First-principles data

a-InGaZnO₄ with OH coverage of 6.9 nm⁻², surface O atom (bonded to Zn and Ga, and to C of the adsorbate; 0.4 Å below the adsorbate-free surface's top heavy atom) beside intact adsorbed CF2, adsorbed at an areal density of 0.86/nm² by r²SCAN+rVV10 (remark: one small patch, and a learned potential made the glass; the surface is metastable, as it has a lower form; a bond of the surface opens) → bond length O-Zn 1.96 Å, bond length O-Ga 2.08 Å, bond length O-C (to the adsorbate) 1.38 Å